Calculated properties

formula & case & functional & remark & result \\
\hline
In-Ga-O in the amorphous phase (In:Ga at. ratio 1:1) & O atom (bonded to 1 In and 2 Ga; to 1 In and 3 Ga without the defect; 3.74 Å from the defect) at interstitial H (charge -1; as a hydroxyl; nearest metals In at 2.5 Å, In at 2.5 Å, In at 2.6 Å, In at 2.8 Å and Ga at 3.0 Å) & DFT-r2SCAN & such values missed their lab check; a learned potential made the glass; metals trap two of the electrons, and in HSE06 such forms are almost never as stable as charge +1; includes a lasting rearrangement of the glass & quadrupole coupling C_Q of ¹⁷O 5.43 MHz; field-gradient asymmetry η 0.20 \\
a-In–Ga–Zn–O with cation ratio In:Ga:Zn = 3:1:1 & O atom (bonded to 1 In, 1 Ga and 1 Zn; 2.92 Å from the defect) at an O vacancy (charge 0; the missing O was bonded to 4 In; nearest metals In at 1.8 Å, In at 2.1 Å, In at 2.4 Å, In at 2.6 Å and In at 3.8 Å) & LAK on r2SCAN geometries & such values missed their lab check; a learned potential made the glass & quadrupole coupling C_Q of ¹⁷O 4.27 MHz \\
a-In–Ga–Zn–O with cation ratio In:Ga:Zn = 3:2:1 & O atom (bonded to 3 In and 1 Ga; 3.80 Å from the defect) at an O vacancy (charge 0; the missing O was bonded to 3 In; nearest metals In at 1.9 Å, In at 1.9 Å, In at 2.5 Å, In at 3.0 Å and Ga at 3.4 Å) & DFT-r2SCAN & such values missed their lab check; a learned potential made the glass & quadrupole coupling C_Q of ¹⁷O -1.89 MHz; field-gradient asymmetry η 0.88 \\
In-Ga-O in the amorphous phase (In:Ga at. ratio 1:2) & O atom (bonded to 1 In and 2 Ga; 3.34 Å from the defect) at an O vacancy holding one H (charge +1; as H on metal; the missing O was bonded to 1 In and 3 Ga; nearest metals Ga at 1.9 Å, Ga at 1.9 Å, Ga at 2.4 Å, In at 2.7 Å and Ga at 3.2 Å) & DFT-r2SCAN & such values missed their lab check; a learned potential made the glass & quadrupole coupling C_Q of ¹⁷O 5.00 MHz; field-gradient asymmetry η 0.56 \\
In-Zn-O in the amorphous phase (In:Zn at. ratio 1:1) & O atom (bonded to 4 In; 2.80 Å from the defect) at an O vacancy holding two H (charge +2; as one H on metal and a hydroxyl; the missing O was bonded to 2 In and 2 Zn; nearest metals Zn at 1.9 Å, In at 2.1 Å, Zn at 2.6 Å, In at 3.0 Å and In at 3.6 Å) & LAK on r2SCAN geometries & such values missed their lab check; a learned potential made the glass & quadrupole coupling C_Q of ¹⁷O 1.49 MHz \\
a-In–Ga–Zn–O with cation ratio In:Ga:Zn = 1:2:1 & O atom (bonded to 2 Ga and 2 Zn; 3.58 Å from the defect) at an O vacancy holding one H (charge -1; as H on metal; the missing O was bonded to 2 Ga and 1 Zn; nearest metals Ga at 1.4 Å, Ga at 2.1 Å, Zn at 2.6 Å, Ga at 2.9 Å and Ga at 3.1 Å) & DFT-r2SCAN & such values missed their lab check; a learned potential made the glass; it may ionize in a larger cell; metals trap two of the electrons, and in HSE06 such forms are almost never as stable as charge +1 & quadrupole coupling C_Q of ¹⁷O -3.22 MHz; field-gradient asymmetry η 0.57 \\
In-Ga-O in the amorphous phase (In:Ga at. ratio 2:1) & O atom (bonded to 4 In; to 4 In and 1 Ga without the defect; 2.89 Å from the defect) at an O vacancy (charge 0; the missing O was bonded to 1 In and 2 Ga; nearest metals Ga at 1.7 Å, Ga at 2.0 Å, In at 2.4 Å, In at 2.9 Å and Ga at 3.7 Å) & HSE06 on r2SCAN geometries & such values missed their lab check; a learned potential made the glass; it may ionize in a larger cell & quadrupole coupling C_Q of ¹⁷O -2.00 MHz \\
Ga-Zn-O in the amorphous phase (Ga:Zn at. ratio 1:2) & O atom (bonded to 1 Ga and 2 Zn; to 2 Ga and 1 Zn without the defect; 3.77 Å from the defect) at interstitial H (charge -1; as a hydroxyl; nearest metals Zn at 2.2 Å, Zn at 2.4 Å, Zn at 2.4 Å, Zn at 2.5 Å and Zn at 2.6 Å) & DFT-r2SCAN & such values missed their lab check; a learned potential made the glass; metals trap two of the electrons, and in HSE06 such forms are almost never as stable as charge +1; includes a lasting rearrangement of the glass; the sign means little, as η is near 1 & quadrupole coupling C_Q of ¹⁷O -4.14 MHz; field-gradient asymmetry η 0.90 \\
Ga-Zn-O in the amorphous phase (Ga:Zn at. ratio 1:1) & O atom (bonded to 2 Ga and 1 Zn; 3.60 Å from the defect) at an O vacancy (charge 0; the missing O was bonded to 1 Ga and 2 Zn; nearest metals Ga at 1.5 Å, Zn at 1.8 Å, Zn at 2.1 Å, Ga at 2.8 Å and Ga at 3.3 Å) & DFT-r2SCAN & such values missed their lab check; a learned potential made the glass; the sign means little, as η is near 1 & quadrupole coupling C_Q of ¹⁷O -3.79 MHz; field-gradient asymmetry η 0.99 \\
a-In–Ga–Zn–O with cation ratio In:Ga:Zn = 10:1:1 & O atom (bonded to 3 In and 1 Zn; 3.49 Å from the defect) at an O vacancy (charge +2; the missing O was bonded to 4 In; nearest metals In at 2.3 Å, In at 2.5 Å, In at 2.5 Å, In at 3.1 Å and In at 3.6 Å) & LAK on r2SCAN geometries & such values missed their lab check; a learned potential made the glass & quadrupole coupling C_Q of ¹⁷O -1.67 MHz \\
a-In–Ga–Zn–O with cation ratio In:Ga:Zn = 2:1:2 & O atom (bonded to 1 Ga and 2 Zn; 2.87 Å from the defect) at two interstitial H from a split H2 (charge 0; as one H on metal and a hydroxyl; the metals nearest to either H are Zn at 1.6 Å, In at 2.7 Å, In at 2.8 Å, Zn at 2.8 Å and In at 3.1 Å) & LAK on r2SCAN geometries & such values missed their lab check; a learned potential made the glass & quadrupole coupling C_Q of ¹⁷O 4.25 MHz \\
amorphous Ga2O3 & O atom (bonded to 3 Ga; 2.39 Å from the defect) at interstitial H (charge +1; as a hydroxyl; nearest metals Ga at 2.3 Å, Ga at 2.6 Å, Ga at 2.7 Å, Ga at 2.7 Å and Ga at 2.9 Å) & DFT-r2SCAN & such values missed their lab check; a learned potential made the glass & quadrupole coupling C_Q of ¹⁷O 4.59 MHz; field-gradient asymmetry η 0.64 \\
a-In–Ga–Zn–O with cation ratio In:Ga:Zn = 2:3:1 & O atom (bonded to 2 In and 2 Ga at 1.89 to 2.42 Å), pristine structure from quench run 3 & r2SCAN with semicore states & such values missed their lab check; a learned potential made the glass & quadrupole coupling C_Q of ¹⁷O 2.06 MHz \\
amorphous In-Ga-Zn oxide (In:Ga:Zn = 1:3:6) & O atom (bonded to 1 Ga and 2 Zn at 1.83 to 1.96 Å), defect-free, quenched sample 5 & LAK on r2SCAN geometries & such values missed their lab check; a learned potential made the glass & quadrupole coupling C_Q of ¹⁷O -3.93 MHz \\
a-In–Ga–Zn–O with cation ratio In:Ga:Zn = 5:1:6 & O atom (bonded to 1 In, 1 Ga and 2 Zn; to 1 In and 3 Zn without the defect; 3.43 Å from the defect) at an O vacancy holding one H (charge +1; as H on metal; the missing O was bonded to 4 Zn; nearest metals Zn at 1.9 Å, Zn at 1.9 Å, Zn at 1.9 Å, Zn at 2.2 Å and Ga at 3.4 Å) & HSE06 on r2SCAN geometries & such values missed their lab check; a learned potential made the glass & quadrupole coupling C_Q of ¹⁷O 2.53 MHz \\
a-In–Ga–Zn–O with cation ratio In:Ga:Zn = 1:1:4 & O atom (bonded to 1 In and 3 Zn at 1.96 to 2.19 Å), pristine structure from quench run 5 & r2SCAN with semicore states & such values missed their lab check; a learned potential made the glass & quadrupole coupling C_Q of ¹⁷O -1.95 MHz \\
In-Zn-O in the amorphous phase (In:Zn at. ratio 2:1) & O atom (bonded to 3 In; 3.95 Å from the defect) at an O vacancy holding one H (charge -1; as H on metal; the missing O was bonded to 4 In; nearest metals In at 2.0 Å, In at 2.2 Å, In at 2.3 Å, In at 2.6 Å and Zn at 3.5 Å) & DFT-r2SCAN & such values missed their lab check; a learned potential made the glass; it may ionize in a larger cell; metals trap two of the electrons, and in HSE06 such forms are almost never as stable as charge +1 & quadrupole coupling C_Q of ¹⁷O 4.07 MHz; field-gradient asymmetry η 0.67 \\
a-In–Ga–Zn–O with cation ratio In:Ga:Zn = 4:1:1 & O atom (bonded to 2 In, 1 Ga and 1 Zn; 3.89 Å from the defect) at an O vacancy (charge +2; the missing O was bonded to 2 In, 1 Ga and 1 Zn; nearest metals Zn at 2.2 Å, Ga at 2.3 Å, In at 2.5 Å, In at 2.5 Å and Ga at 3.2 Å) & LAK on r2SCAN geometries & such values missed their lab check; a learned potential made the glass; includes a lasting rearrangement of the glass & quadrupole coupling C_Q of ¹⁷O -1.86 MHz \\
amorphous In-Ga-Zn oxide (In:Ga:Zn = 3:1:2) & O atom (bonded to 2 In and 2 Zn; to 2 In and 1 Zn without the defect; 2.86 Å from the defect) at an O vacancy holding one H (charge -1; as H on metal; the missing O was bonded to 1 In, 1 Ga and 2 Zn; nearest metals Ga at 2.0 Å, Zn at 2.1 Å, Zn at 2.1 Å, In at 2.5 Å and Ga at 3.3 Å) & HSE06 on r2SCAN geometries & such values missed their lab check; a learned potential made the glass; it may ionize in a larger cell; metals trap two of the electrons, and in HSE06 such forms are almost never as stable as charge +1 & quadrupole coupling C_Q of ¹⁷O 2.48 MHz \\
a-In–Ga–Zn–O with cation ratio In:Ga:Zn = 1:4:1 & O atom (bonded to 3 Ga at 1.86 to 2.07 Å), pristine structure from quench run 5 & r2SCAN with semicore states & such values missed their lab check; a learned potential made the glass & quadrupole coupling C_Q of ¹⁷O 5.17 MHz \\
In-Ga-O in the amorphous phase (In:Ga at. ratio 3:1) & O atom (bonded to 4 In at 2.08 to 2.31 Å), pristine structure from quench run 5 & LAK on r2SCAN geometries & such values missed their lab check; a learned potential made the glass & quadrupole coupling C_Q of ¹⁷O -1.37 MHz \\
a-In–Ga–Zn–O with cation ratio In:Ga:Zn = 2:1:1 & O atom (bonded to 3 In; to 4 In without the defect; 1.91 Å from the defect) at interstitial H (charge -1; as a hydroxyl; nearest metals In at 2.4 Å, Ga at 2.5 Å, In at 2.8 Å, In at 2.8 Å and In at 3.2 Å) & HSE06 on r2SCAN geometries & such values missed their lab check; a learned potential made the glass; it may ionize in a larger cell; metals trap two of the electrons, and in HSE06 such forms are almost never as stable as charge +1; includes a lasting rearrangement of the glass & quadrupole coupling C_Q of ¹⁷O 2.25 MHz \\
InGaZnO$_{4}$ (amorphous, quench rate = 3 K/ps) & O atom (bonded to 2 In and 1 Zn; 2.71 Å from the defect) at an O vacancy holding one H (charge -1; as H on metal; the missing O was bonded to 2 Ga and 2 Zn; nearest metals Ga at 1.6 Å, Zn at 1.7 Å, Zn at 2.0 Å, Ga at 2.5 Å and Zn at 3.4 Å) & HSE06 on r2SCAN geometries & such values missed their lab check; a learned potential made the glass; it may ionize in a larger cell; metals trap two of the electrons, and in HSE06 such forms are almost never as stable as charge +1; the sign means little, as η is near 1 & quadrupole coupling C_Q of ¹⁷O 4.96 MHz \\
Ga-Zn-O in the amorphous phase (Ga:Zn at. ratio 2:1) & O atom (bonded to 3 Ga at 1.84 to 1.93 Å), pristine structure from quench run 8 & r2SCAN with semicore states & such values missed their lab check; a learned potential made the glass & quadrupole coupling C_Q of ¹⁷O 5.14 MHz \\
In-Zn-O in the amorphous phase (In:Zn at. ratio 5:1) & O atom (bonded to 3 In and 1 Zn; 3.09 Å from the defect) at interstitial H (charge +1; as a hydroxyl; nearest metals Zn at 2.4 Å, In at 2.6 Å, In at 2.7 Å, In at 2.8 Å and Zn at 2.8 Å) & LAK on r2SCAN geometries & such values missed their lab check; a learned potential made the glass & quadrupole coupling C_Q of ¹⁷O 4.12 MHz \\
In-Ga-O in the amorphous phase (In:Ga at. ratio 1:5) & O atom (bonded to 3 Ga at 1.86 to 1.99 Å), pristine structure from quench run 3 & r2SCAN with semicore states & such values missed their lab check; a learned potential made the glass & quadrupole coupling C_Q of ¹⁷O 5.38 MHz \\
amorphous In$_{2}$O$_{3}$ (a-In$_{2}$O$_{3}$) & O atom (neighbours In at 2.12 Å (which has 5 O), In at 2.13 Å (5 O), In at 2.16 Å (4 O); 2.64 Å from the defect) at interstitial H (charge -1; as H on metal; nearest metals In at 1.9 Å, In at 2.0 Å, In at 2.8 Å, In at 3.0 Å and In at 3.3 Å) & LAK on r2SCAN geometries & such values missed their lab check; a learned potential made the glass; usually not the lowest form at this charge & quadrupole coupling C_Q of ¹⁷O 3.97 MHz; field-gradient asymmetry η 0.82 \\
In-Zn-O in the amorphous phase (In:Zn at. ratio 1:3) & O atom (bonded to 1 In and 2 Zn; 2.71 Å from the defect) at an O vacancy (charge +2; the missing O was bonded to 2 In and 2 Zn; nearest metals In at 2.4 Å, In at 2.5 Å, Zn at 2.5 Å, Zn at 2.9 Å and Zn at 2.9 Å) & LAK on r2SCAN geometries & such values missed their lab check; a learned potential made the glass & quadrupole coupling C_Q of ¹⁷O 4.68 MHz \\
amorphous In-Zn oxide (In:Zn = 1:2) & O atom (bonded to 2 In and 2 Zn; 3.09 Å from the defect) at an O vacancy (charge +2; the missing O was bonded to 4 Zn; nearest metals Zn at 2.0 Å, Zn at 2.1 Å, Zn at 2.3 Å, Zn at 2.5 Å and Zn at 3.5 Å) & DFT-r2SCAN & such values missed their lab check; a learned potential made the glass; includes a lasting rearrangement of the glass & quadrupole coupling C_Q of ¹⁷O -2.48 MHz; field-gradient asymmetry η 0.35 \\
Ga-Zn-O in the amorphous phase (Ga:Zn at. ratio 1:5) & O atom (bonded to 4 Zn; 3.85 Å from the defect) at an O vacancy (charge +2; the missing O was bonded to 1 Ga and 2 Zn; nearest metals Zn at 2.0 Å, Zn at 2.7 Å, Ga at 2.7 Å, Zn at 2.8 Å and Zn at 3.0 Å) & LAK on r2SCAN geometries & such values missed their lab check; a learned potential made the glass; includes a lasting rearrangement of the glass & quadrupole coupling C_Q of ¹⁷O 2.41 MHz \\
Ga-Zn-O in the amorphous phase (Ga:Zn at. ratio 5:1) & O atom (bonded to 2 Ga and 1 Zn at 1.82 to 1.98 Å), pristine structure from quench run 7 & LAK on r2SCAN geometries & such values missed their lab check; a learned potential made the glass & quadrupole coupling C_Q of ¹⁷O 5.16 MHz \\
a-In–Ga–Zn–O with cation ratio In:Ga:Zn = 5:1:3 & O atom (bonded to 2 In and 2 Zn; 3.49 Å from the defect) at an O vacancy holding one H (charge -1; as H on metal; the missing O was bonded to 2 In, 1 Ga and 1 Zn; nearest metals Ga at 1.8 Å, In at 2.1 Å, In at 2.2 Å, Zn at 2.2 Å and In at 3.5 Å) & LAK on r2SCAN geometries & such values missed their lab check; a learned potential made the glass; it may ionize in a larger cell; metals trap two of the electrons, and in HSE06 such forms are almost never as stable as charge +1 & quadrupole coupling C_Q of ¹⁷O -2.89 MHz \\